Calculated properties

1. PbCd2ZnF8 (P2/m): HSE06 computed smallest direct gap 5.26 eV, computed band-gap energy (incl. SOC) 4.74 eV, computed minimum direct band gap with spin-orbit coupling 5.09 eV
2. triclinic Cr2SnV3(PO4)6 (P1): HSE06 computed smallest direct gap 0.53 eV